DFT results

According to hybrid DFT (HSE06), Nb at the Hf position adjacent to a missing O atom in monoclinic HfO2 (charge 0, spin 1/2, on the O site with 4 Hf at a mean 2.20 Å, about C1 symmetry, nucleus: Hf with 7 O at 2.04 to 2.26 Å, 3.32 Å from the atom with the most spin) (remark: hardly checked against measurements for such a metal; the isotropic part lacks core polarization) has an isotropic hyperfine coupling constant of ¹⁷⁷Hf of 7.27 MHz and a ¹⁷⁷Hf anisotropic hyperfine parameter b (A∥ = a + 2b) of 0.28 MHz.